Simulation summary

Crystal  Symmetry  System  Theory  Remark  Result
Sc<sub>4</sub>InAlN<sub>6</sub> (scandium indium aluminum nitride)  Pm, monoclinic  neutral V<sub>N</sub> defect (next to 2 Al, 1 In and 3 Sc), 24-atom supercell, elemental reference states  r2SCAN+rVV10  doubtful: it includes the strain energy of another functional's geometry  E<sub>f</sub> 3.58 eV
Cd<sub>2</sub>HgTe<sub>3</sub> (cadmium mercury telluride)  Pmn2<sub>1</sub>, orthorhombic  -  r2SCANh  -  theoretical largest energy gap near the Fermi level 0.948 eV; theoretical occupied-unoccupied gap 0.948 eV
Pd-In-Al compound Pd<sub>8</sub>InAl<sub>2</sub>  C2/m, monoclinic  -  mBEEF  -  electronic density of states near the Fermi level (within about 0.4 eV) 0.399 states/eV per atom
CaZnGe  P-62m  -  DFT-PBEsol  -  minimum optical phonon frequency ω<sub>min</sub> at the Γ point (imaginary modes negative) 97.44 cm⁻¹
Y-Cu-Zn compound Y<sub>3</sub>Cu<sub>7</sub>Zn<sub>2</sub>  C2/m, monoclinic  -  DFT-HSE06  -  electronic density of states near the Fermi level (within about 0.4 eV) 0.455 states/eV per atom
CoTeI  Pmmn  -  r2SCAN+rVV10  -  theoretical E<sub>gap</sub> 0.00 eV
Nb3GeC  Cmcm  -  DFT-r2SCAN  -  electronic density of states near the Fermi level (within about 0.4 eV) 0.414 states/eV per atom
Ag-Cu compound Ag<sub>2</sub>Cu<sub>5</sub>  I4/mmm, tetragonal  (101)-oriented surface, film thickness 8.2 Å  vdW-DF2  doubtful: it includes the strain energy of another functional's geometry  surface energy 0.82 J/m^2
Fe2HfF8  I-42m  (110) surface, 10.4 Å film  DFT-PBEsol  doubtful: the cell isn't fully relaxed  ionization potential 5.23 eV
MgScNb<sub>2</sub>N<sub>4</sub> (magnesium scandium niobium nitride)  P2/m, monoclinic  neutral Sc<sub>Mg</sub> defect, 32-atom supercell, elemental reference states  DFT-r2SCAN  -  E<sub>f</sub> -2.22 eV
Sc-Zn-In compound ScZnIn<sub>2</sub>  Cmcm, orthorhombic  neutral V<sub>In</sub> defect, 32-atom supercell, elemental reference states  DFT-PBEsol  -  E<sub>f</sub> 1.31 eV
Ba-Au-Ga compound BaAuGa  P2<sub>1</sub>3, cubic  neutral V<sub>Ba</sub> defect, 24-atom supercell, elemental reference states  optB88-vdW  doubtful: it includes the strain energy of another functional's geometry  E<sub>f</sub> 2.65 eV